First-principles data

With harmonic transition-state theory on optB88-vdW//rev-vdW-DF2, we obtain for the reaction Ru(tmm)(CO)3* → Ru(CH2C(CH)CH2)(CO)3* + H* on Al/Ru-terminated RuAl(110) (tmm: trimethylenemethane) (remark: the same calculation in rev-vdW-DF2 missed its lab check on barriers) a log10 of the reactive uptake coefficient per gas-surface collision at T = 300 °C of 0.0. Calculations on interstitial Si in diamond cubic Si (Fd-3m) (net spin 1 μB at charge +1 and 0 μB at charge 0, in a metastable form at charge +1) with HSE06 (remark: one charge is never the lowest (negative U)) yield a total mass-weighted distortion ΔQ (+1/0) of 5.32 amu^½ Å and a largest single-atom relaxation between charge states +1 and 0 of 0.82 Å. With DD-PBE0 on HSE06 geometries, we obtain for Y on Al's site next to a vacancy of N in wurtzite AlN (P63mc) (charge +2, spin 1/2, about Cs symmetry, nucleus: N with 4 Al at 1.82 to 1.91 Å, 1.82 Å from the atom with the most spin, mean of 2 alike) (remark: the sign means little, as η is near 1) a ¹⁴N NQCC of -0.19 MHz. With rev-vdW-DF2, we obtain for Al(N(CH3)2)2Cp adsorbed on Al-terminated Ni2Al3(10-11) (remark: an adsorbate's ring lies on the surface, and has nearly left its metal) a largest C-C bond length inside the adsorbate of 1.58 Å. Calculations on the reaction Rh(MeCp)(chd)* → Rh(cyclo[C(CH2)CHCHCHCH])(chd)* + H* on Rh(211) precovered with 11.2 H per nm² (1.78 nm² cell, chd: 1,3-cyclohexadiene) with harmonic transition-state theory on r2SCAN+rVV10//rev-vdW-DF2 (remark: the same calculation in rev-vdW-DF2 missed its lab check on clean surfaces' barriers; an adsorbate's ring lies on the surface, and has nearly left its metal; the saddle has no imaginary mode on a rigid slab; the slab's lower magnetic state isn't used; may be too fast, as any rise to the separated fragments isn't counted) yield a log10 of the rate constant of the forward reaction in s⁻¹ at 200 °C of 5.8, a log10 of the rate constant of the forward reaction in s⁻¹ at 300 °C of 6.9 and a log10 of the rate constant of the forward reaction in s⁻¹ at 400 °C of 7.7. With r2SCAN on r2SCAN+rVV10 geometries, we obtain for the reaction W-O + HF → W-F + H-O of one molecule with one W-O bond in WO3 with an amorphous structure (at one 1.71 Å bond picked for a low transition state, with the attacked W bonded to 5 O, and the leaving O to 1 W) (remark: the same calculation in r2SCAN+rVV10 missed its lab check on reaction energies; a learned potential made the glass; other bonds change too; its cells are open ones, with large voids; the search is unsure in glasses with a metal; the attacked bond doesn't fully break) a ΔE_rxn (vs. free molecule + empty glass, negative = favourable) of -1.32 eV. Calculations on tetragonal (P42/nmc) Hf0.5Zr0.5O2 with Al on 12.5% of the cation sites and Mo on 6.25% of the cation sites (stress-free, one quasi-random Hf13Zr13Al4Mo2O64 cell) with PBEsol (remark: the same calculation in r2SCAN+rVV10 missed its lab check; the tetragonal cell is distorted, and is tetragonal only on average) yield a mean static k value at fixed strain of 31.2, a minimum principal static dielectric constant (clamped, constant strain) of 19.8, an intermediate principal static dielectric constant at constant strain of 32.5 and an ε_max^S (static, largest principal value) of 41.2. Calculations on a single Mg adatom on Os(0001) with transition-state theory on r2SCAN+rVV10 (remark: this method missed its lab check on barriers; only a scale, as the barrier is under 3 kT) yield a hopping rate per path in the easiest direction at 250 °C of 2.8e+11 s⁻¹ and a hopping rate per path in the easiest direction at 400 °C of 4.7e+11 s⁻¹. Calculations on the reaction HfI2* + 2 F* → HfF2I2(g) at the added Hf atom (originally bonded to 6 F) on HfF4(100) with a single HfF4 unit added (1.52 nm² supercell) with rev-vdW-DF2//r2SCAN+rVV10 (remark: not checked against measurements) yield an E_des(etch product) of 1.33 eV. Calculations on an extra Ir atom in amorphous GeSe2 (mean over cells' lowest sites) with r2SCAN+rVV10 on r2SCAN geometries (remark: not checked against measurements; a learned potential made the glass; the guest binds to a flaw of the glass in some cells; inside a band) yield a (2+/+) charge transition level above the VBM of -0.47 eV. Calculations on Mg on Al's site next to Zn on Al's site in alpha-Al2O3 (R-3c) (charge 0, spin 1, about C1 symmetry, nucleus: O with 3 Al at 1.87 to 2.00 Å and 1 Zn at 2.05 Å, 2.63 Å from the atom with the most spin) with HSE06 yield a smallest-magnitude principal value of the ¹⁷O hyperfine tensor of 3.06 MHz, a ¹⁷O A-tensor eigenvalue of intermediate magnitude of 3.34 MHz, a ¹⁷O A-tensor eigenvalue of largest magnitude of -39.3 MHz and a core spin-polarisation contribution to A_iso(¹⁷O) of 11.8 MHz. Calculations on the reaction NiCp(NO)* + H* → Ni(NO)* + CpH* on Al-terminated NiAl(100) with optB88-vdW//rev-vdW-DF2 (remark: the same calculation in rev-vdW-DF2 missed its lab check; an adsorbate's ring lies on the surface, and has nearly left its metal; only an estimate, as no saddle converged) yield an E_act vs. separately adsorbed reactants of 2.12 eV. With r2SCAN, we obtain for an O atom (bonded to 3 In and 2 Zn; 2.76 Å from the defect) at an O vacancy holding one H (charge +1; as H on metal; the missing O was bonded to 3 In; nearest metals In at 2.0 Å, In at 2.3 Å, In at 2.4 Å, In at 3.1 Å and In at 3.2 Å) in amorphous In-Zn-O with In:Zn = 2:1 (remark: such values missed their lab check; a learned potential made the glass; the structure isn't a minimum in HSE06; the sign means little, as η is near 1) a C_Q(¹⁷O) of -1.57 MHz and a quadrupole asymmetry parameter η of 0.91. With harmonic transition-state theory on r2SCAN+rVV10//rev-vdW-DF2, we obtain for the reaction MoCp2Cl2* → Mo(cyclo[CCHCHCHCH])CpCl2* + H* on Mo(110) precovered with 11.4 H per nm² (supercell area of 1.75 nm²) (remark: the same calculation in rev-vdW-DF2 missed its lab check on clean surfaces' barriers; an adsorbed state may be short-lived; may be too fast, as any rise to the separated fragments isn't counted) a log10 of the rate constant of the forward reaction in s⁻¹ at 200 °C of 5.0, a log10 of the rate constant of the forward reaction in s⁻¹ at 300 °C of 6.4 and a log10 of the rate constant of the forward reaction in s⁻¹ at 400 °C of 7.4. With harmonic transition-state theory on rev-vdW-DF2, we obtain for MoBr4* dissociation to MoBr3* + Br* over the hexagonal MoSi2(10-11) surface with Si termination (remark: this method missed its lab check on barriers; the surface itself rearranges; it probably has a faster way to split) a log10 of the rate constant of the forward reaction in s⁻¹ at 200 °C of 11.1, a log10 of the rate constant of the forward reaction in s⁻¹ at 300 °C of 11.4, a log10 of the rate constant of the forward reaction in s⁻¹ at 400 °C of 11.6, a log₁₀(k_−1/s⁻¹), reverse step, per site with θ = 1 for each reacting adsorbate, T = 300 °C of 6.7 and a log10 of the reactive uptake coefficient per gas-surface collision at T = 300 °C of 0.0. Calculations on the reaction GaCH3* → Ga* + CH3* (decomposition of an adsorbed fragment; the group's CH3 moves to a surface Ge atom that is three or more bonds from its site) bridging neighbouring atoms of two dimers in one row (Ge and Ge) on Ge(001)-(2×1) with no spectator adsorbates around the reaction site (2.56 nm² supercell) with transition-state theory on rev-vdW-DF2//r2SCAN+rVV10 (remark: r2SCAN+rVV10 missed its lab check on barriers) yield a log₁₀ of the first-order rate constant for barrier crossing at 300 °C, in s⁻¹ of 7.7, a log₁₀ of the first-order rate constant for barrier crossing at 400 °C, in s⁻¹ of 8.4 and a log₁₀ of the first-order rate constant for barrier crossing at 500 °C, in s⁻¹ of 8.9. With PBEsol on HSE06 geometries, we obtain for Mn on Ga's site next to Zn on Ga's site in wurtzite GaN (P63mc) (charge 0, spin 3/2, about Cs symmetry, nucleus: Ga with 4 N at 1.94 to 1.98 Å, 3.18 Å from the atom with the most spin, mean of 2 alike) a ⁶⁹Ga nuclear quadrupole coupling eQV_zz/h of 8.12 MHz and a spin density integrated over the atom's Voronoi cell of 0.008 electrons. Calculations on the reaction HfCp2Cl2* + SiI3* → HfCp2Cl* + SiClI3* on Si-terminated HfSi(210) (axes b < c < a) with rev-vdW-DF2 (remark: this method missed its lab check; an adsorbate has partly split; only an estimate, as no saddle converged) yield an E_act vs. separately adsorbed reactants of 1.56 eV. With TASK, we obtain for O interstitial near the SiO2–Si(110) interface (within amorphous SiO2, 4.8 Å off interface 1, attached to 2 Si in charge state q = 0, to 2 Si in charge state q = -2) (remark: one site in one model; one charge is only metastable; the defect moves or rebonds away from this site; not converged with the cell's size; its depth differs with its charge; the same calculation in HSE06 missed its lab check) an ε(0/-2) − E_VBM, Si of -0.39 eV and an ε(-1/-2) − E_VBM, Si of -1.24 eV. With HISS, we obtain for a B vacancy defect (Vac_B) in hexagonal boron nitride (M_tot = 2 μ_B at q = -1, M_tot = 1 μ_B at q = -2) (remark: one vibration describes it poorly; the carrier moves to other atoms on the way, and a lower barrier may exist; such barriers missed their lab check, and real ones can be far lower) a nonradiative hole capture barrier in the Marcus approximation, charge state -2 before capture of 2.37 eV. With rev-vdW-DF2 on r2SCAN+rVV10 geometries, we obtain for one O2 molecule on free-standing monolayer 1H-MoS2 with one Mo vacancy (remark: r2SCAN+rVV10 missed its lab check on the few such cases measured; the molecule can also react with the sheet) a physisorption energy (negative if bound) of -0.093 eV. Calculations on initially bare hexagonal La2O3(0001), after adsorbing 1.7 HF per nm² (1.20 nm² cell) with r2SCAN+rVV10 (remark: a rebuilt layer, which a real surface needn't reach) yield a number of cleaved back bonds in the supercell of 4. With rev-vdW-DF2, we obtain for the band of the symmetric Mo-O stretch of O bonded to Ga and Mo (one mode per cell) at the reacting site after the step MoO2Cl2 → MoO2Cl* + Cl* on bare GaAs(110) (1.4 nm² cell) (remark: not checked against measurements; the product may have lower forms) a surface-normal component of the infrared intensity per cell of 0.1 km/mol. Calculations on chlorine substituting for oxygen in amorphous indium gallium zinc oxide (In:Ga:Zn = 3:2:1) (average over sites) with DD-PBE0 (remark: a learned potential made the glass; not checked against measurements; some of the neutral vacancies are shallow in r2SCAN, and may ionise in a larger cell) yield a Fermi level, counted upwards from the conduction band minimum, at which the ion takes two electrons and parts into a neutral O vacancy and a distant ion (charge +1) of 0.34 eV.